crystal	symmetry	case	lab value	functional	remark	result
Zr2AlN	P63/mmc	neutral N vacancy, 32-atom cell, from the pure elements	-	GGA-PBEsol	doubtful: it includes the strain energy of another functional's geometry	E_form 4.98 eV
rhombohedral Ca2Si3C	R32, No. 155	neutral missing C atom, 24-atom cell, from the pure elements	-	r²SCAN	doubtful: it includes the strain energy of another functional's geometry	E_form -0.79 eV
VWN2	Imm2	(100) surface, 8.4 Å film	-	GGA-PBEsol	-	electron work function 4.51 eV
monoclinic RuCoPdNiSi8	Cm, No. 8	-	-	WC	doubtful: it includes the strain energy of another functional's geometry	E_f -0.40 eV/atom
orthorhombic WRu3O8	Pmmm, No. 47	neutral missing Ru atom (site 1 of 3), 24-atom cell	-	optB86b-vdW	-	DOS near E_F (about ±0.4 eV) 0.559 states/eV per atom
RhPt	R-3m	-	-	GGA-PBEsol	-	cell volume per atom 14.3 Å3/atom
(11-20)-oriented trigonal SrAlSnH surface	P3m1, No. 156	8.9 Å film	-	PET-OMat-S (machine-learned potential)	-	surface formation energy 0.69 J/m2
(110)-oriented thortveitite-type In2Ge2O7 surface	-	10.6 Å film	bulk In2Ge2O7 (C2/m): band gap = 4.43 eV	DFT-LDA	-	computed smallest direct gap 1.443 eV